reconstructed bare monoclinic HfO2(001) with O then replaced by S at 11.4 per nm², recoil ejection of HfS from the surface, outward-normal kick to the whole HfS group incl. shared ligands, 2 Hf-O, 4 Hf-S and 2 S-Hf bonds to the surface, Hf 1.36 Å below the highest atom, 1.06 nm² cell, 0 K by r2SCAN+rVV10 on r2SCAN geometries (remark: not checked against measurements) => frozen-atom removal energy (to take neutral HfS far away with every atom frozen) 16.07 eV
clean ruthenium (0001) surface, ordered monolayer of the phosphonic acid C18H39O3P (R-PO(OH)2 → RPO3* + H2, R = octadecyl), surface density 3.97 molecules per nm², 1 in each cell by BEEF-vdW on rev-vdW-DF2 geometries (remark: this kind of calculation missed its lab check; such changes were mostly too negative) => change in work function on coating -0.90 eV
amorphous ternary oxide containing gallium and zinc in a mole ratio of 1 to 2, Ga atom (bonded to 4 O; 3.93 Å from the defect) at an O vacancy holding two H (charge 0; as two H on metals; the missing O was bonded to 4 Zn; nearest metals Zn at 1.6 Å, Zn at 1.8 Å, Zn at 2.3 Å, Zn at 2.6 Å and Zn at 3.4 Å) by DFT (r2SCAN) (remark: not checked against measurements; a learned potential made the glass; with the core hole its sign may differ) => initial-state Ga 1s binding-energy shift (relative to its element's mean in the defect-free film) -0.14 eV, initial-state Ga 1s binding-energy shift (relative to the same atom without the defect) 0.24 eV
TiN/Al0.67Sc0.33N/TiN stack in short circuit ((0001)-oriented wurtzite film, Ti-terminated (111) electrodes), 8 cation planes thick, ordered alloy with zigzag chains of the rarer cation, rock-salt TiN strained to fit the film, abrupt single-domain model, with Al in place of all the outermost cations at its top interface, polarized away from the top interface by PBEsol on r2SCAN+rVV10 geometries (remark: the same calculation in HSE06 missed its lab check; the electrode is strained by up to 5.6%) => electron barrier (interface that the polarization points away from) 0.50 eV, electron barrier (interface that the polarization points toward) 1.54 eV, hole barrier (interface that the polarization points away from) 2.50 eV, hole barrier (interface that the polarization points toward) 1.47 eV
H-terminated Si(100)-(2×1) with one H per dimer atom, reaction Si-H* + Si3H8 → Si-SiH2(SiH3)* + SiH4 (ligand exchange on a hydrogen-ended surface), simulation box cross-sectional area: 1.18 nm2 by r2SCAN+rVV10 => zero-point correction to the activation barrier (from the adsorbed state) -0.06 eV, zero-point correction to the transition-state energy (relative to the separated reactants) -0.02 eV, zero-point correction to the adsorption energy before reaction 0.03 eV, zero-point correction to the reaction energy (from the separated reactants to the separated products) -0.01 eV
•N≡Si2Ga dangling bond with an added F, near the interface of Si3N4 on polar-face GaN, Ga-face (0001) GaN/a-Si3N4 interface 1, 1.4 Å into the Si3N4 by hybrid DFT (HSE06) (remark: one site in one model) => net spin moment (charge state 0) 0.00 μB, length of the F atom's shortest bond, to N (charge state 0) 1.434 Å, intrinsic atomic orbital (IAO) charge of the F atom (charge state 0) -0.21 e
reaction of HCl with Cd(OH)(H2O)2–SH (model compound for CdS) that cleaves the Cd–S linkage in aqueous solution, with 3 extra waters treated explicitly, 1 mol L⁻¹ preassembled etchant, metal first coordinates the incoming group by r2SCAN-D4/SMD//B3LYP-D4 (remark: this method missed its lab check; the metal has fewer neighbors than in many solids, so may react far more easily than its film; the metal may hold too few waters; ωB97M-V's barriers on metals are below measured ones) => Gibbs energy barrier at 25 °C (largest rise from the reactants or any minimum reached first) 58.3 kJ/mol, log10 of the Eyring rate per bond in s⁻¹ (25 °C, 1 mol/L of preassociated etchant) 2.6
unpassivated tetragonal W2N(001) slab with the β-Mo2N structure, ordered monolayer of the amine C4H11N (R-NH2 → RNH2*, R = butyl), surface density 3.64 molecules per nm², 2 in each cell by r2SCAN+rVV10 on rev-vdW-DF2 geometries (remark: not checked against measurements; the uncoated surface has a lower, rebuilt form) => reaction energy per molecule (from the uncoated surface and the gas, negative if favourable) -1.71 eV